DFT results

[GGA-PBEsol] (110) Ni2AgCuIn8 surface (P422), t_film = 4.6 Å (remark: doubtful): electronic density of states near the Fermi level (within about 0.2 eV) = 0.631 states/eV per atom
[r²SCAN] ZrPdIn2 (Cmcm): electronic density of states near the Fermi level (within about 0.2 eV) = 0.546 states/eV per atom